Relaxed structures from a DFT study of a Si vacancy near the interface of Si4O5N2 on Si(001)

They can include metastable forms and reference structures, such as a clean host or a free molecule. Learned potentials proposed many of the starting structures, and made any amorphous part.

A periodic cell (H6N22O54Si153, charge +1, net moment 1 μB), relaxed in HSE06:
235
Lattice="11.5491 0 0 0 11.5491 0 -0.5436 -0.5228 28.8671" pbc="T T T"
O 10.928 7.274 0.106
O 0.417 11.361 0.34
O 3.317 11.325 0.352
Si 9.319 3.82 0.544
Si 10.323 11.41 0.529
O 5.168 6.044 0.624
Si 4.958 11.254 0.632
Si 2.204 3.584 0.682
Si 4.595 7.554 0.685
Si 5.176 3.3 0.831
Si 9.502 7.444 0.969
Si 2.3 7.604 1.061
Si 1.867 11.365 1.153
Si 9.593 1.791 1.831
O 5.579 8.091 1.866
Si 9.593 9.567 1.977
Si 5.5 1.472 2.142
Si 5.491 5.245 2.055
Si 1.834 5.541 2.067
Si 9.424 5.513 2.202
Si 1.874 1.844 2.263
Si 5.565 9.681 2.306
Si 1.854 9.444 2.422
Si 7.608 1.734 3.275
Si 11.384 1.873 3.434
Si 7.435 5.606 3.413
Si 11.431 5.57 3.441
Si 7.653 9.662 3.407
Si 3.689 5.578 3.544
Si 11.37 9.467 3.544
Si 3.735 1.738 3.664
Si 3.733 9.594 3.778
Si 7.539 7.615 4.711
Si 11.399 -0.083 4.81
Si 7.62 -0.049 4.84
Si 7.535 3.664 4.752
Si 11.392 7.507 4.83
Si 11.413 3.72 4.879
Si 3.742 7.534 4.904
Si 3.745 3.702 4.952
Si 3.692 -0.076 5.103
Si 9.446 7.549 6.148
Si 9.514 -0.082 6.22
Si 9.453 3.724 6.184
Si 1.773 7.552 6.205
Si 5.69 7.574 6.208
Si 1.703 -0.089 6.287
Si 5.715 -0.09 6.279
Si 1.782 3.707 6.26
Si 5.694 3.695 6.254
Si 9.491 9.492 7.523
Si 1.763 1.812 7.647
Si 9.504 1.824 7.597
Si 1.786 5.654 7.602
Si 5.699 5.654 7.589
Si 9.464 5.656 7.56
Si 1.748 9.491 7.556
Si 5.675 9.495 7.588
Si 5.696 1.809 7.665
Si 3.739 5.667 8.941
Si -0.151 9.505 8.926
Si 3.69 9.515 8.887
Si 7.606 9.497 8.943
Si -0.146 1.819 8.999
Si 3.717 1.797 8.961
Si 7.628 1.815 9.02
Si -0.154 5.67 8.95
Si 7.593 5.669 8.984
Si 7.611 -0.151 10.338
Si -0.134 -0.139 10.328
Si 3.698 -0.145 10.294
Si -0.133 3.748 10.33
Si 3.725 3.73 10.305
Si -0.13 7.617 10.311
Si 3.7 7.625 10.285
Si 7.609 7.6 10.344
Si 7.632 3.764 10.359
Si 5.631 -0.146 11.625
Si 5.665 3.728 11.641
Si 5.63 7.68 11.629
Si 9.527 -0.155 11.735
Si 1.797 -0.149 11.7
Si 1.795 3.735 11.681
Si 1.787 7.6 11.696
Si 9.545 7.633 11.722
Si 9.551 3.778 11.751
Si 5.617 5.721 12.878
Si 1.767 1.798 13.039
Si 5.638 1.764 12.963
Si 9.461 1.8 13.04
Si 1.794 5.657 13.049
Si 9.684 5.741 13.095
Si 1.834 9.499 13.12
Si 5.689 9.563 13.088
Si 9.54 9.502 13.183
Si 7.591 5.823 14.084
Si 3.737 1.828 14.335
Si 3.744 5.717 14.331
Si 7.509 1.735 14.377
Si -0.182 1.775 14.396
Si 3.782 9.506 14.483
Si 7.586 9.653 14.537
Si -0.047 9.445 14.563
Si 0.043 5.704 14.651
Si 7.322 3.87 15.259
Si 7.552 7.589 15.621
Si 3.766 -0.044 15.745
Si 3.713 3.774 15.678
Si -0.236 -0.126 15.813
Si 11.222 3.623 15.842
Si 3.88 7.542 15.799
Si 7.609 0.007 16.064
Si 0.103 7.686 16.184
Si 8.998 3.867 16.768
Si 5.646 4.455 16.809
Si 1.754 0.152 16.93
H 1.814 1.763 16.904
Si 1.75 3.415 16.932
Si 9.479 7.141 16.851
Si 5.8 6.801 16.962
Si 5.548 -0.007 17.287
N 9.181 5.456 17.377
Si 9.621 -0.067 17.515
O 0.994 8.067 17.602
O 8.255 2.769 17.801
O 5.274 10.118 18.103
N 5.588 1.338 18.438
O 6.005 3.941 18.351
O 9.406 10.169 18.448
O 2.024 3.624 18.508
O 6.197 6.956 18.537
N 9.689 7.579 18.528
O 10.152 1.076 18.582
Si 6.849 2.582 18.627
Si 9.543 5.933 18.956
O 3.15 8.699 19.095
Si 1.517 8.4 19.151
Si 1.764 -0.03 19.279
O 10.93 5.23 19.402
Si 4.262 9.877 19.374
Si 9.294 8.913 19.481
N 3.468 -0.13 19.561
Si 4.476 1.271 19.803
N 1.002 10 19.794
N 0.98 1.487 19.891
Si 7.041 7.018 19.924
Si 1.89 3.016 20.026
N 7.702 8.623 20.034
Si 10.805 1.303 20.068
O 7.343 2.272 20.12
N 8.345 5.842 20.133
O 1.134 7.091 20.129
N 3.426 2.485 20.584
Si 0.333 5.689 20.631
O 5.224 9.556 20.642
O 7.393 -0.37 20.783
O 10.299 9.035 20.792
O 10.101 2.476 20.928
O 1.293 4.337 20.852
O 10.59 -0.012 20.962
H 6.03 6.805 20.961
Si 6.817 9.683 21.024
Si -0.117 10.168 21.119
Si 6.974 1.134 21.24
N 5.292 1.106 21.347
Si 8.958 5.627 21.728
N 10.72 5.901 21.938
H 2.828 0.5 22.087
Si 3.819 1.578 22.089
O 8.595 4.138 22.241
Si 9.195 2.642 22.29
O 7.945 1.603 22.441
O 8.05 6.711 22.517
O 0.664 10.315 22.548
O 7.088 9.24 22.567
Si 7.142 7.792 23.3
O 5.582 7.332 23.382
O 3.917 2.025 23.646
O 10.098 2.429 23.596
H 1.303 4.834 23.639
Si 10.94 6.187 23.646
O 10.767 7.769 23.998
Si 1.026 10.847 24.082
H 7.037 4.385 24.325
N 0.826 5.473 24.258
O 3.21 8.061 24.34
O 2.508 -0.079 24.364
O 9.615 5.569 24.377
O 0.015 0.49 24.474
Si 4.679 7.48 24.714
Si 3.572 1.021 24.926
Si 10.502 1.614 24.929
N 7.793 7.758 24.883
N 0.873 9.458 25.067
N 7.09 4.962 25.151
Si 8.364 6.1 25.274
Si 10.895 8.74 25.299
O 4.911 0.257 25.416
O 4.579 6.014 25.424
Si 2.176 8.472 25.539
O 9.774 9.885 25.451
O 9.248 0.886 25.643
N 5.353 8.615 25.821
Si 1.327 5.521 25.92
O -0.445 2.687 25.967
Si 7.036 8.831 26.023
N 7.267 10.551 26.038
O 3.039 1.932 26.147
Si 5.734 5.137 26.182
O 1.799 7.04 26.202
O 2.452 4.434 26.344
Si 8.903 10.987 26.276
Si 5.921 -0.085 26.659
O 10.905 7.867 26.651
O 2.929 9.344 26.66
N 5.094 3.666 26.8
N -0.021 5.209 26.95
N 8.866 6.162 26.892
Si 3.396 3.286 27.006
Si 4.431 9.098 27.178
O 6.468 1.294 27.311
Si -0.396 3.569 27.319
O 6.308 6.013 27.431
Si 10.459 6.483 27.372
O 7.45 8.369 27.528
Si 6.061 2.745 27.943
Si 7.642 6.791 27.922
N 5.079 10.538 27.879
O 9.234 10.972 27.867
O 9.83 3.529 28.21
O 4.38 7.905 28.249
O 0.686 2.857 28.269
O 7.401 3.421 28.537
H 1.224 7.304 28.573
N 3.179 3.013 28.727

A periodic cell (H6N22O54Si153, charge +1, net moment 1 μB), relaxed in HSE06:
235
Lattice="11.5491 0 0 0 11.5491 0 -0.5436 -0.5228 28.8671" pbc="T T T"
O 10.927 7.273 0.098
O 0.416 11.366 0.34
O 3.317 11.329 0.352
Si 9.32 3.82 0.54
Si 10.323 11.41 0.529
O 5.169 6.045 0.626
Si 4.956 11.252 0.635
Si 2.205 3.589 0.687
Si 4.593 7.553 0.686
Si 5.178 3.302 0.834
Si 9.503 7.444 0.963
Si 2.298 7.607 1.059
Si 1.867 11.37 1.153
Si 9.592 1.793 1.829
O 5.574 8.092 1.869
Si 9.591 9.567 1.972
Si 5.498 1.473 2.143
Si 5.492 5.247 2.057
Si 1.832 5.545 2.068
Si 9.424 5.514 2.198
Si 1.873 1.848 2.266
Si 5.561 9.681 2.308
Si 1.852 9.448 2.42
Si 7.606 1.739 3.274
Si 11.381 1.878 3.433
Si 7.436 5.611 3.411
Si 11.428 5.574 3.439
Si 7.652 9.666 3.403
Si 3.688 5.582 3.543
Si 11.367 9.472 3.541
Si 3.733 1.743 3.666
Si 3.728 9.598 3.778
Si 7.537 7.62 4.707
Si 11.393 -0.078 4.807
Si 7.617 -0.045 4.836
Si 7.533 3.67 4.751
Si 11.39 7.511 4.825
Si 11.409 3.726 4.878
Si 3.738 7.539 4.902
Si 3.742 3.708 4.953
Si 3.687 -0.071 5.103
Si 9.444 7.555 6.142
Si 9.509 -0.076 6.218
Si 9.449 3.731 6.183
Si 1.768 7.558 6.201
Si 5.687 7.581 6.202
Si 1.697 -0.082 6.284
Si 5.712 -0.084 6.275
Si 1.777 3.714 6.26
Si 5.692 3.704 6.254
Si 9.486 9.495 7.518
Si 1.757 1.819 7.644
Si 9.498 1.83 7.594
Si 1.781 5.663 7.601
Si 5.696 5.666 7.588
Si 9.459 5.667 7.557
Si 1.741 9.498 7.551
Si 5.67 9.5 7.581
Si 5.691 1.815 7.66
Si -0.16 5.682 8.948
Si 3.734 5.679 8.938
Si -0.158 9.513 8.922
Si 3.685 9.523 8.879
Si 7.599 9.498 8.935
Si -0.153 1.825 8.995
Si 3.713 1.804 8.956
Si 7.621 1.822 9.016
Si 7.59 5.688 8.982
Si 7.607 -0.152 10.325
Si -0.14 -0.132 10.325
Si 3.694 -0.141 10.286
Si 3.722 3.739 10.297
Si -0.139 3.758 10.322
Si 7.623 3.78 10.346
Si -0.139 7.63 10.312
Si 3.691 7.639 10.282
Si 7.597 7.615 10.354
Si 5.632 -0.152 11.611
Si 5.661 3.742 11.632
Si 5.611 7.696 11.639
Si 9.515 -0.152 11.727
Si 1.794 -0.144 11.692
Si 1.789 3.744 11.669
Si 9.54 3.791 11.736
Si 1.779 7.619 11.694
Si 9.537 7.66 11.729
Si 5.659 1.765 12.928
Si 5.586 5.731 12.881
Si 1.783 1.806 13.021
Si 9.442 1.811 13.016
Si 1.782 5.669 13.032
Si 9.659 5.753 13.082
Si 1.831 9.514 13.126
Si 5.672 9.579 13.104
Si 9.543 9.526 13.207
Si 7.567 5.84 14.077
Si -0.187 1.733 14.349
Si 3.773 1.821 14.293
Si 3.709 5.731 14.346
Si 7.504 1.74 14.376
Si 3.763 9.539 14.509
Si 7.577 9.667 14.547
Si 0.029 5.748 14.627
Si -0.033 9.492 14.591
Si 7.233 3.884 15.23
Si 11.026 3.638 15.639
Si 3.68 3.746 15.638
Si 7.532 7.595 15.623
Si 3.737 0.002 15.76
Si 3.857 7.562 15.81
Si -0.183 -0.074 15.859
Si 7.61 0.019 16.078
Si 0.091 7.71 16.188
Si 8.897 3.888 16.736
Si 5.588 4.456 16.806
Si 9.466 7.143 16.843
H 0.48 3.51 16.876
Si 1.777 0.485 16.968
Si 2.014 2.876 17.043
Si 5.776 6.803 16.963
Si 5.533 0.006 17.286
N 9.177 5.451 17.366
Si 9.639 -0.045 17.528
O 0.986 8.062 17.598
O 8.222 2.77 17.785
O 5.258 10.124 18.089
O 5.978 3.938 18.339
O 9.427 10.173 18.439
N 5.572 1.337 18.457
O 2.19 3.489 18.534
O 6.199 6.95 18.532
N 9.688 7.574 18.517
O 10.159 1.096 18.605
Si 6.825 2.583 18.63
Si 9.546 5.927 18.946
Si 1.514 8.412 19.142
O 3.149 8.696 19.093
Si 1.766 -0.003 19.269
O 10.935 5.228 19.387
Si 4.258 9.876 19.37
Si 9.305 8.915 19.471
N 3.466 -0.138 19.581
Si 4.48 1.251 19.839
N 0.998 10.018 19.767
Si 7.048 7.019 19.917
N 0.981 1.488 19.96
N 7.713 8.622 20.021
Si 10.81 1.31 20.098
O 7.337 2.278 20.12
Si 1.925 2.989 20.075
N 8.348 5.837 20.125
O 1.129 7.101 20.122
Si 0.339 5.692 20.614
O 5.237 9.553 20.626
N 3.446 2.455 20.66
O 7.418 -0.372 20.765
O 1.314 4.348 20.819
O 10.314 9.031 20.778
O 10.102 2.487 20.947
O 10.575 -0.017 20.973
H 6.039 6.81 20.956
Si 6.829 9.684 21.01
Si -0.11 10.174 21.106
Si 6.992 1.126 21.237
N 5.317 1.07 21.37
Si 8.961 5.626 21.721
N 10.726 5.893 21.927
H 2.889 0.43 22.131
Si 3.849 1.534 22.132
O 8.587 4.143 22.246
Si 9.194 2.651 22.303
O 7.956 1.599 22.441
O 8.057 6.717 22.508
O 0.677 10.313 22.535
O 7.095 9.242 22.555
Si 7.147 7.795 23.292
O 5.586 7.336 23.377
O 10.092 2.443 23.613
H 1.331 4.864 23.626
Si 10.943 6.185 23.637
O 3.931 2.009 23.68
O 10.765 7.768 23.984
Si 1.024 10.842 24.075
H 7.032 4.391 24.313
N 0.826 5.471 24.255
O 3.212 8.059 24.338
O 2.499 -0.084 24.387
O 9.618 5.569 24.372
O 0.006 0.483 24.458
Si 4.682 7.478 24.71
Si 10.503 1.61 24.931
N 7.795 7.757 24.877
Si 3.569 1.007 24.953
N 7.091 4.959 25.145
N 0.872 9.451 25.059
Si 8.365 6.097 25.266
Si 10.894 8.734 25.289
O 4.907 0.24 25.435
O 4.581 6.01 25.416
O 9.775 9.88 25.448
Si 2.177 8.469 25.536
O 9.25 0.882 25.645
N 5.355 8.611 25.821
Si 1.328 5.518 25.916
O -0.433 2.672 25.974
Si 7.037 8.827 26.019
N 7.269 10.547 26.041
O 3.038 1.922 26.171
Si 5.734 5.133 26.176
O 1.804 7.037 26.202
O 2.453 4.43 26.342
Si 8.906 10.982 26.276
O 10.905 7.858 26.638
Si 5.926 -0.092 26.669
O 2.93 9.342 26.658
N 5.094 3.663 26.799
N -0.02 5.204 26.944
N 8.866 6.156 26.886
Si 3.396 3.286 27.012
Si 4.431 9.094 27.178
O 6.468 1.289 27.318
Si -0.392 3.564 27.319
O 6.308 6.009 27.426
Si 10.459 6.477 27.365
O 7.452 8.364 27.524
Si 6.061 2.743 27.943
Si 7.642 6.785 27.917
N 5.083 10.529 27.886
O 9.236 10.967 27.866
O 9.83 3.526 28.206
O 4.378 7.9 28.247
O 0.687 2.859 28.277
O 7.402 3.422 28.535
H 1.222 7.307 28.572
N 3.18 3.021 28.734

A periodic cell (H6N22O54Si153), relaxed in HSE06:
235
Lattice="11.5491 0 0 0 11.5491 0 -0.5436 -0.5228 28.8671" pbc="T T T"
O 10.934 7.272 0.108
O 0.426 11.354 0.339
O 3.328 11.317 0.354
Si 10.333 11.406 0.53
Si 9.327 3.818 0.552
O 5.178 6.038 0.625
Si 4.969 11.249 0.636
Si 2.214 3.578 0.679
Si 4.605 7.547 0.686
Si 5.187 3.297 0.832
Si 9.51 7.441 0.974
Si 2.31 7.595 1.064
Si 1.877 11.358 1.155
Si 9.605 1.786 1.834
O 5.596 8.087 1.86
Si 9.604 9.563 1.981
Si 5.512 1.468 2.142
Si 5.501 5.24 2.059
Si 1.844 5.532 2.07
Si 9.431 5.51 2.209
Si 1.885 1.838 2.262
Si 5.577 9.674 2.309
Si 1.865 9.436 2.424
Si 7.62 1.726 3.279
Si 11.398 1.864 3.437
Si 7.445 5.598 3.421
Si 11.442 5.562 3.445
Si 7.665 9.654 3.412
Si 3.7 5.568 3.548
Si 11.382 9.458 3.547
Si 3.746 1.73 3.665
Si 3.745 9.582 3.779
Si 7.552 7.606 4.719
Si 7.635 -0.058 4.845
Si 7.55 3.654 4.758
Si 11.407 7.498 4.835
Si 11.414 11.456 4.813
Si 11.428 3.711 4.883
Si 3.756 7.524 4.909
Si 3.76 3.691 4.956
Si 3.706 -0.086 5.103
Si 9.531 -0.093 6.224
Si 9.47 3.712 6.189
Si 1.788 7.541 6.212
Si 9.461 7.537 6.155
Si 5.704 7.563 6.215
Si 1.72 -0.101 6.29
Si 5.729 -0.103 6.281
Si 1.797 3.695 6.266
Si 5.71 3.683 6.26
Si 9.51 9.481 7.529
Si 9.523 1.81 7.602
Si 1.804 5.641 7.609
Si 5.716 5.642 7.596
Si 9.482 5.643 7.567
Si 1.767 9.481 7.563
Si 5.692 9.484 7.593
Si 1.781 1.799 7.652
Si 5.712 1.793 7.668
Si 3.757 5.655 8.949
Si -0.132 9.491 8.933
Si 3.71 9.501 8.897
Si 7.624 9.482 8.948
Si -0.127 1.803 9.006
Si 3.737 1.782 8.967
Si 7.645 1.796 9.021
Si -0.135 5.656 8.959
Si 7.612 5.654 8.991
Si -0.111 -0.155 10.338
Si 3.722 -0.159 10.303
Si 7.629 -0.167 10.347
Si -0.111 3.732 10.338
Si 3.746 3.714 10.311
Si -0.105 7.604 10.32
Si 3.722 7.612 10.296
Si 7.629 7.588 10.349
Si 7.646 3.741 10.358
Si 5.654 -0.172 11.641
Si 5.686 3.716 11.647
Si 5.656 7.665 11.638
Si 1.821 -0.173 11.71
Si 9.547 -0.175 11.743
Si 1.817 3.721 11.689
Si 9.565 3.761 11.75
Si 1.81 7.582 11.709
Si 9.566 7.618 11.725
Si 5.629 5.704 12.888
Si 5.655 1.748 12.967
Si 1.793 1.778 13.041
Si 9.48 1.783 13.044
Si 1.837 5.635 13.061
Si 9.704 5.721 13.09
Si 1.881 9.482 13.138
Si 5.692 9.542 13.111
Si 9.57 9.483 13.196
Si 7.614 5.826 14.082
Si 3.758 1.799 14.347
Si 7.526 1.733 14.382
Si -0.16 1.755 14.396
Si 3.785 5.745 14.357
Si 3.812 9.393 14.533
Si 7.609 9.625 14.54
Si 0.064 5.7 14.634
Si -0.008 9.408 14.569
Si 7.335 3.874 15.258
Si 7.565 7.571 15.648
Si 3.781 -0.099 15.731
Si 3.739 3.764 15.662
Si -0.211 -0.151 15.81
Si 11.246 3.618 15.825
Si 3.606 7.475 15.941
Si 7.622 -0.005 16.058
Si 0.22 7.659 16.2
Si 9.023 3.871 16.755
Si 5.655 4.48 16.802
Si 9.549 7.149 16.833
Si 1.777 0.143 16.932
H 1.84 1.757 16.905
Si 1.776 3.423 16.918
Si 5.712 6.842 16.918
Si 5.555 -0.01 17.284
N 9.222 5.456 17.365
Si 9.637 -0.067 17.505
O 0.942 8.125 17.692
O 8.276 2.776 17.797
O 5.29 10.13 18.132
O 6.027 3.955 18.345
N 5.6 1.348 18.429
O 2.029 3.632 18.502
O 6.178 6.966 18.504
N 9.685 7.585 18.524
O 9.412 10.182 18.454
O 10.171 1.078 18.577
Si 6.865 2.594 18.611
Si 9.549 5.942 18.943
Si 1.523 8.424 19.199
O 3.157 8.718 19.155
Si 1.774 -0.016 19.287
O 10.937 5.251 19.412
Si 4.271 9.893 19.396
Si 9.295 8.918 19.472
N 3.479 -0.111 19.572
Si 4.489 1.289 19.791
N 1.015 10.028 19.834
N 0.989 1.502 19.899
Si 7.028 7.024 19.879
Si 1.897 3.031 20.02
N 7.701 8.626 20.026
Si 10.814 1.317 20.061
O 7.359 2.273 20.107
N 8.342 5.849 20.119
O 1.146 7.109 20.183
N 3.436 2.501 20.581
Si 0.34 5.704 20.637
O 5.231 9.576 20.671
O 7.406 -0.366 20.791
O 10.293 9.056 20.793
O 10.11 2.495 20.92
O 1.301 4.349 20.854
H 6.038 6.809 20.937
O 10.587 0.015 20.976
Si 6.828 9.685 21.023
Si -0.127 10.191 21.127
Si 6.986 1.142 21.228
N 5.305 1.125 21.34
Si 8.956 5.631 21.708
N 10.718 5.903 21.942
H 2.838 0.511 22.087
Si 3.829 1.589 22.078
O 8.601 4.145 22.24
Si 9.202 2.65 22.279
O 7.953 1.613 22.434
O 8.057 6.702 22.527
O 7.108 9.24 22.569
O 0.638 10.327 22.57
Si 7.152 7.791 23.294
O 5.59 7.336 23.383
O 3.927 2.027 23.643
O 10.103 2.427 23.59
H 1.328 4.863 23.627
Si 10.94 6.185 23.645
O 10.771 7.768 24.005
Si 1.024 10.854 24.091
H 7.042 4.394 24.321
N 0.829 5.473 24.259
O 3.216 8.062 24.343
O 2.51 -0.077 24.365
O 9.628 5.565 24.395
O 0.024 0.5 24.505
Si 4.687 7.482 24.713
Si 3.579 1.023 24.918
Si 10.498 1.622 24.928
N 7.798 7.757 24.884
N 0.879 9.461 25.075
N 7.098 4.961 25.154
Si 8.371 6.101 25.275
Si 10.902 8.74 25.302
O 4.914 0.255 25.416
O 4.587 6.015 25.424
Si 2.182 8.474 25.541
O 9.781 9.887 25.452
O 9.244 0.889 25.641
N 5.36 8.615 25.823
Si 1.332 5.522 25.918
O -0.461 2.699 25.97
Si 7.043 8.829 26.022
N 7.273 10.549 26.04
O 3.049 1.935 26.143
Si 5.742 5.137 26.182
O 1.806 7.041 26.203
O 2.46 4.437 26.346
Si 8.909 10.989 26.276
Si 5.925 -0.088 26.657
O 10.909 7.871 26.657
O 2.937 9.344 26.663
N 5.102 3.667 26.8
N 8.872 6.163 26.895
Si 3.403 3.286 27.005
N -0.013 5.213 26.952
Si 4.438 9.095 27.18
O 6.471 1.292 27.308
Si -0.389 3.575 27.323
O 6.316 6.012 27.433
Si 10.465 6.484 27.374
O 7.454 8.368 27.53
Si 6.07 2.743 27.943
Si 7.649 6.791 27.926
N 5.087 10.534 27.88
O 9.243 10.973 27.866
O 9.847 3.541 28.23
O 4.384 7.899 28.247
O 0.701 2.855 28.26
O 7.416 3.413 28.53
H 1.237 7.294 28.575
N 3.189 3.009 28.726

A periodic cell (H6N22O54Si153, charge -1, net moment 1 μB), relaxed in HSE06:
235
Lattice="11.5491 0 0 0 11.5491 0 -0.5436 -0.5228 28.8671" pbc="T T T"
O 10.933 7.268 0.106
O 0.425 11.355 0.338
O 3.326 11.318 0.353
Si 10.331 11.405 0.532
Si 9.326 3.816 0.552
O 5.177 6.038 0.626
Si 4.967 11.248 0.637
Si 2.213 3.579 0.678
Si 4.604 7.548 0.687
Si 5.185 3.297 0.832
Si 9.509 7.44 0.972
Si 2.31 7.596 1.065
Si 1.875 11.359 1.155
Si 9.603 1.786 1.835
O 5.596 8.087 1.859
Si 9.602 9.561 1.982
Si 5.51 1.468 2.141
Si 5.5 5.24 2.061
Si 1.843 5.532 2.07
Si 9.43 5.509 2.208
Si 1.884 1.839 2.261
Si 5.576 9.674 2.311
Si 1.863 9.437 2.424
Si 7.618 1.727 3.28
Si 11.397 1.866 3.437
Si 7.444 5.599 3.422
Si 11.44 5.563 3.446
Si 7.663 9.654 3.414
Si 3.699 5.569 3.55
Si 11.381 9.459 3.549
Si 3.744 1.731 3.665
Si 3.742 9.583 3.78
Si 7.551 7.607 4.723
Si 7.633 -0.057 4.846
Si 7.548 3.655 4.761
Si 11.405 7.499 4.838
Si 11.414 11.459 4.814
Si 11.428 3.712 4.885
Si 3.754 7.525 4.911
Si 3.758 3.692 4.958
Si 3.704 -0.084 5.102
Si 9.531 -0.089 6.224
Si 9.469 3.713 6.191
Si 1.786 7.543 6.216
Si 9.46 7.54 6.16
Si 5.701 7.564 6.219
Si 1.719 -0.098 6.292
Si 5.725 -0.1 6.281
Si 1.796 3.696 6.269
Si 5.708 3.683 6.263
Si 9.508 9.488 7.532
Si 9.523 1.813 7.605
Si 1.802 5.643 7.613
Si 5.714 5.642 7.6
Si 9.481 5.644 7.571
Si 1.765 9.485 7.566
Si 5.688 9.489 7.595
Si 1.78 1.8 7.656
Si 5.71 1.793 7.672
Si -0.133 9.496 8.937
Si 3.707 9.507 8.902
Si 7.62 9.494 8.947
Si -0.127 1.805 9.011
Si 3.735 1.783 8.974
Si 7.644 1.797 9.022
Si -0.136 5.656 8.964
Si 3.755 5.655 8.955
Si 7.61 5.654 8.992
Si -0.11 -0.151 10.347
Si 3.717 -0.155 10.315
Si -0.111 3.732 10.346
Si 3.741 3.715 10.32
Si -0.105 7.607 10.321
Si 3.721 7.616 10.298
Si 7.629 7.597 10.338
Si 7.627 -0.159 10.356
Si 7.643 3.739 10.36
Si 5.662 7.678 11.629
Si 1.819 -0.166 11.727
Si 5.65 -0.152 11.653
Si 1.816 3.718 11.704
Si 5.684 3.719 11.654
Si 1.81 7.585 11.712
Si 9.559 7.623 11.717
Si 9.547 -0.171 11.753
Si 9.559 3.754 11.75
Si 5.637 5.721 12.876
Si 5.627 1.765 12.994
Si 1.783 1.78 13.07
Si 9.486 1.786 13.06
Si 1.84 5.64 13.065
Si 9.703 5.723 13.072
Si 1.88 9.48 13.146
Si 5.697 9.551 13.108
Si 9.579 9.479 13.199
Si 7.618 5.824 14.076
Si 3.805 5.752 14.343
Si -0.167 1.743 14.434
Si 7.52 1.736 14.381
Si 3.735 1.821 14.396
Si 3.822 9.412 14.529
Si 7.614 9.628 14.537
Si 0.045 5.676 14.616
Si -0.008 9.388 14.585
Si 7.333 3.876 15.261
Si 7.579 7.571 15.642
Si 3.76 -0.102 15.744
Si 3.673 3.815 15.684
Si -0.186 -0.177 15.821
Si -0.264 3.615 15.853
Si 3.619 7.486 15.92
Si 7.625 -0.003 16.06
Si 0.248 7.616 16.198
Si 9.045 3.867 16.737
Si 5.633 4.479 16.779
Si 9.568 7.14 16.826
Si 1.778 0.237 16.947
H 1.813 1.737 16.923
Si 5.72 6.839 16.904
Si 1.74 4.14 17.003
Si 5.549 -0.015 17.274
N 9.218 5.455 17.361
Si 9.652 -0.075 17.497
O 0.952 8.099 17.695
O 8.277 2.777 17.785
O 5.294 10.125 18.132
O 6.019 3.951 18.325
N 5.603 1.34 18.427
O 2.083 3.584 18.509
O 6.181 6.967 18.496
N 9.692 7.578 18.522
O 9.415 10.177 18.454
O 10.169 1.068 18.582
Si 6.863 2.595 18.594
Si 9.547 5.936 18.936
Si 1.529 8.411 19.196
O 3.164 8.703 19.163
Si 1.772 -0.03 19.261
O 10.927 5.237 19.419
Si 4.271 9.888 19.391
Si 9.303 8.912 19.466
N 3.48 -0.122 19.581
Si 4.485 1.28 19.784
N 1.02 10.009 19.839
N 0.99 1.484 19.924
Si 7.03 7.024 19.867
Si 1.9 3.012 20.007
N 7.708 8.621 20.023
Si 10.823 1.304 20.06
O 7.355 2.279 20.098
N 8.341 5.848 20.116
O 1.149 7.094 20.188
N 3.436 2.486 20.594
Si 0.345 5.688 20.633
O 5.236 9.568 20.667
O 7.414 -0.369 20.785
O 10.292 9.045 20.797
O 10.11 2.483 20.921
O 1.294 4.333 20.859
H 6.043 6.809 20.931
O 10.584 0.002 20.979
Si 6.833 9.684 21.011
Si -0.123 10.181 21.118
Si 6.985 1.141 21.211
N 5.309 1.112 21.337
Si 8.957 5.625 21.699
N 10.716 5.897 21.943
H 2.855 0.482 22.1
Si 3.832 1.572 22.07
O 8.603 4.141 22.241
Si 9.199 2.643 22.269
O 7.948 1.609 22.426
O 8.059 6.688 22.538
O 7.111 9.236 22.562
O 0.633 10.317 22.574
Si 7.154 7.789 23.284
O 5.59 7.334 23.383
O 3.928 2.017 23.641
O 10.092 2.422 23.591
H 1.344 4.884 23.615
Si 10.938 6.18 23.638
O 10.768 7.763 24.007
Si 1.021 10.849 24.085
H 7.041 4.398 24.316
N 0.829 5.47 24.257
O 3.215 8.06 24.345
O 2.505 -0.083 24.376
O 9.634 5.561 24.406
O 0.02 0.494 24.507
Si 4.688 7.481 24.71
Si 3.578 1.02 24.913
Si 10.495 1.618 24.923
N 7.796 7.756 24.881
N 0.877 9.458 25.078
N 7.098 4.959 25.152
Si 8.371 6.102 25.27
Si 10.9 8.736 25.3
O 4.911 0.25 25.419
O 4.587 6.015 25.425
Si 2.18 8.471 25.541
O 9.779 9.882 25.457
O 9.244 0.886 25.647
N 5.359 8.614 25.822
Si 1.331 5.519 25.913
O -0.462 2.694 25.969
Si 7.042 8.827 26.017
N 7.272 10.548 26.041
O 3.051 1.932 26.142
Si 5.742 5.136 26.18
O 1.806 7.038 26.205
O 2.459 4.435 26.345
Si 8.908 10.986 26.277
Si 5.923 -0.09 26.657
O 10.909 7.869 26.658
O 2.936 9.339 26.665
N 5.102 3.666 26.8
N -0.014 5.21 26.949
N 8.869 6.163 26.894
Si 3.403 3.284 27.002
Si 4.438 9.093 27.18
O 6.467 1.29 27.31
Si -0.391 3.571 27.319
O 6.315 6.009 27.433
Si 10.463 6.481 27.371
O 7.452 8.368 27.526
Si 6.068 2.743 27.942
Si 7.648 6.791 27.923
N 5.087 10.531 27.881
O 9.24 10.969 27.869
O 9.846 3.538 28.228
O 4.386 7.896 28.247
O 0.699 2.855 28.259
O 7.416 3.411 28.529
H 1.236 7.293 28.575
N 3.188 3.009 28.724
